r2SCAN meta-GGA predicts that Mo on In's site next to N on O's site in bixbyite In2O3 (Ia-3) (charge +1, C1 symmetry, local vibrational mode: the highest of 2, mainly a stretch of Mo-N) (remark: its lab check passed, but had no case like this) has a harmonic ¹⁴N → ¹⁵N isotope shift for the defect N atom of -24.8 1/cm.
r2SCAN meta-GGA predicts that a defect pair of beryllium in an interstitial position and a boron-for-gallium substitution in wurtzite gallium mononitride (P6_3mc) (charge +2, Cs symmetry, local vibrational mode: the 6th highest of 13, mostly of atoms other than the defect's B and Be, in a phonon gap) (remark: its lab check passed, but had no case like this) has a Δω_harm (¹¹B→¹⁰B at defect B) of 0.6 1/cm.
r2SCAN meta-GGA gives a defect pair of a substitutional carbon dopant and a substitutional aluminum dopant in diamond-cubic germanium (Fd-3m) (at the measured lattice, charge -1, C3v symmetry, local vibrational mode: the highest of 4, mainly a stretch of Al-C) a change in harmonic wavenumber when the defect's carbon-12 atom is replaced by carbon-13 of -19.1 1/cm.